Simulation summary

ordered Sr2Si0.25Ge0.75O4 in P1 was studied in r2SCAN, where its energy relative to the composition-weighted average of Sr2SiO4 and Sr2GeO4 in their P21/c forms equals 2.912 meV atom⁻¹.